| crystal | case | method | remark | segregation energy from the same sort of site in bulk NiSi (negative if bound) (most stable site) [eV] |
|---|---|---|---|---|
| zinc substituted for nickel at the (110) twin boundary in MnP-structured NiSi | solute coverage of 1.47 nm⁻² | r²SCAN | not checked against measurements | -0.55 |